Task: estimate the HSE06@PBE result for InGaO₃ [R3c] (+3% axial strain in the [0001] direction).
Answer: computed VBM–CBM gap 3.20 eV
Measurements on unstrained InGaO3 (β-Ga2O3 type, C2/m) find a band gap of 3.3 eV (approximate).

Q: What does PBE give for a 2D sheet of InSbSeTe₂ (biaxially strained in plane by -1%) (remark: doubtful: the k-points may have missed a band edge, or a crossing of bands)?
A: The computed VBM–CBM gap is 0.54 eV.

Task: estimate the PBE+D3(BJ) result for Al2TeSe [R3m].
Answer: computed VBM–CBM gap 0.99 eV

Q: What does HSE06@PBE give for In₄Al₂P₅Sb [Pm] (-4.5% axial strain in the [001] direction)?
A: The computed VBM–CBM gap is 1.14 eV.

Q: What does PBE give for Bi4PO4Cl [C2/m] (-1% biaxial strain in the (001) plane)?
A: The computed VBM–CBM gap is 0.41 eV.

Q: What does RPBE+D3 give for Al4SbPS3 [P-6m2] (at 8 GPa)?
A: The computed VBM–CBM gap is 0.00 eV.

Q: What does GLLB-SC give for scandium tantalate [P4̄m2] (external pressure of 10 GPa)?
A: The computed VBM–CBM gap is 4.84 eV.

Q: What does GW (G₀W₀@PBE) give for BaSrHfTiO₆ [F4̄3m] (ε_biax = -0.75% in the (001) plane)?
A: The computed VBM–CBM gap is 4.05 eV.